Simulation summary

We ran r2SCAN+rVV10 on Al-doped monoclinic Hf0.5Zr0.5O2 (P21/c) with 6.25% of cation sites doped, charge-compensating O vacancies on 1.56% of O sites and uncompensated O vacancies on a further 3.12% (stress-free, one quasi-random Hf15Zr15Al2O61 cell) (remark: not checked against measurements) and found that its smallest pseudocubic lattice constant is 5.096 Å, its intermediate edge length of the pseudocubic cell is 5.163 Å and its longest pseudocubic axis is 5.257 Å.
When Sr-doped tetragonal (P42/nmc) Hf0.25Zr0.75O2 with Sr on 3.12% of cation sites and compensating vacancies on 1.56% of O sites (stress-free, one quasi-random Zr24Hf7SrO63 cell) is calculated with r2SCAN+rVV10 (remark: not checked against measurements; the tetragonal cell is distorted, and is tetragonal only on average), the smallest pseudocubic lattice constant is 5.100 Å, the intermediate edge length of the pseudocubic cell is 5.100 Å and the longest pseudocubic axis is 5.177 Å.
When non-polar orthorhombic (Pbcn) HfO2 with Sc on 3.12% of the cation sites and F on 1.56% of the anion sites (stress-free, one quasi-random Hf31ScO63F cell) is calculated with LDA (remark: not checked against measurements), the smallest pseudocubic lattice constant is 4.881 Å, the intermediate edge length of the pseudocubic cell is 5.150 Å and the longest pseudocubic axis is 5.646 Å.
When the nonpolar orthorhombic Pbcn polymorph of HfO2 at an Sn cation fraction of 37.5% (stress-free, one quasi-random Hf20Sn12O64 cell) is calculated with PBEsol (remark: not checked against measurements), the smallest pseudocubic lattice constant is 4.870 Å, the intermediate edge length of the pseudocubic cell is 5.203 Å and the longest pseudocubic axis is 5.715 Å.
When Y,Si-codoped m-HfO2 (P21/c), 12.5% Y and 6.25% Si per cation site, compensating V_O on 3.12% of O sites (stress-free, one quasi-random Hf26Y4Si2O62 cell) is calculated with LDA (remark: not checked against measurements), the smallest pseudocubic lattice constant is 5.141 Å, the intermediate edge length of the pseudocubic cell is 5.143 Å and the longest pseudocubic axis is 5.217 Å.
When antipolar orthorhombic (Pbca) ZrO2 with Si on 3.12% of the cation sites and uncompensated vacancies on 3.12% of the O sites (stress-free, one quasi-random Zr31SiO62 cell) is calculated with LDA (remark: not checked against measurements), the smallest pseudocubic lattice constant is 4.971 Å, the intermediate edge length of the pseudocubic cell is 5.038 Å and the longest pseudocubic axis is 5.209 Å.
We ran r2SCAN+rVV10 on the polar Pca2₁ phase of Hf0.5Zr0.5O2 with 3.12 cat.% Mg and compensating vacancies on 1.56% of O sites (clamped to the polar phase's (111) plane at -2% biaxial strain, in its own lowest orientation, one quasi-random Zr16Hf15MgO63 cell) (remark: not checked against measurements) and found that its smallest pseudocubic lattice constant is 5.013 Å, its intermediate edge length of the pseudocubic cell is 5.042 Å and its longest pseudocubic axis is 5.196 Å.
When Y-doped tetragonal (P42/nmc) Hf0.5Zr0.5O2 with Y on 6.25% of cation sites and compensating vacancies on 1.56% of O sites (clamped to the polar phase's (111) plane at -1% biaxial strain, in its own lowest orientation, one quasi-random Hf15Zr15Y2O63 cell) is calculated with r2SCAN (remark: not checked against measurements), the smallest pseudocubic lattice constant is 5.102 Å, the intermediate edge length of the pseudocubic cell is 5.105 Å and the longest pseudocubic axis is 5.187 Å.
When antipolar orthorhombic (Pbca) HfO2 with Mg on 3.12% of the cation sites and compensating vacancies on 1.56% of the O sites (clamped to the polar phase's (111) plane at -3% biaxial strain, in its own lowest orientation, one quasi-random Hf31MgO63 cell) is calculated with LDA (remark: not checked against measurements), the smallest pseudocubic lattice constant is 4.904 Å, the intermediate edge length of the pseudocubic cell is 4.965 Å and the longest pseudocubic axis is 5.113 Å.
When cation-anion co-doped m-ZrO2 (P21/c), Y on 3.12% of cation sites, F on 1.56% of anion sites (stress-free, one quasi-random Zr31YO63F cell) is calculated with r2SCAN+rVV10 (remark: not checked against measurements), the smallest pseudocubic lattice constant is 5.144 Å, the intermediate edge length of the pseudocubic cell is 5.233 Å and the longest pseudocubic axis is 5.306 Å.
When monoclinic (P21/c) HfO2 with Ti on 6.25% of the cation sites (clamped to the polar phase's (111) plane at -2% biaxial strain, in its own lowest orientation, one quasi-random Hf30Ti2O64 cell) is calculated with PBEsol (remark: not checked against measurements; the monoclinic phase is strongly distorted), the smallest pseudocubic lattice constant is 5.007 Å, the intermediate edge length of the pseudocubic cell is 5.123 Å and the longest pseudocubic axis is 5.333 Å.
When antipolar Pbca ZrO2 co-doped with 6.25% Gd and 3.12% Ti on the cation sublattice and charge-compensated by 1.56% vacancies on the O sublattice (stress-free, one quasi-random Zr29Gd2TiO63 cell) is calculated with PBEsol (remark: not checked against measurements), the smallest pseudocubic lattice constant is 5.053 Å, the intermediate edge length of the pseudocubic cell is 5.077 Å and the longest pseudocubic axis is 5.259 Å.
When tetragonal Hf0.5Zr0.5O2:Si (P42/nmc, Si at 6.25% of cations) (clamped to the polar phase's (001) plane at -2% biaxial strain, in its own lowest orientation, one quasi-random Hf15Zr15Si2O64 cell) is calculated with r2SCAN (remark: not checked against measurements; the tetragonal cell is distorted, and is tetragonal only on average), the smallest pseudocubic lattice constant is 4.934 Å, the intermediate edge length of the pseudocubic cell is 5.213 Å and the longest pseudocubic axis is 5.251 Å.
When non-polar orthorhombic (Pbcn) Hf0.75Zr0.25O2 with uncompensated vacancies on 1.56% of the O sites (stress-free, one quasi-random Hf24Zr8O63 cell) is calculated with PBEsol (remark: not checked against measurements), the smallest pseudocubic lattice constant is 4.948 Å, the intermediate edge length of the pseudocubic cell is 5.178 Å and the longest pseudocubic axis is 5.662 Å.
We ran HSE06 on HfO2 in the tetragonal P42/nmc phase with 12.5% lanthanum and 12.5% tantalum substitution on the cation sublattice (stress-free, one quasi-random Hf24La4Ta4O64 cell) (remark: not checked against measurements; the tetragonal cell is distorted, and is tetragonal only on average) and found that its smallest pseudocubic lattice constant is 5.129 Å, its intermediate edge length of the pseudocubic cell is 5.156 Å and its longest pseudocubic axis is 5.284 Å.
We ran r2SCAN on antipolar orthorhombic (Pbca) ZrO2 with Sb on 12.5% of the cation sites and compensating vacancies on 3.12% of the O sites (stress-free, one quasi-random Zr28Sb4O62 cell) (remark: not checked against measurements) and found that its smallest pseudocubic lattice constant is 5.097 Å, its intermediate edge length of the pseudocubic cell is 5.152 Å and its longest pseudocubic axis is 5.283 Å.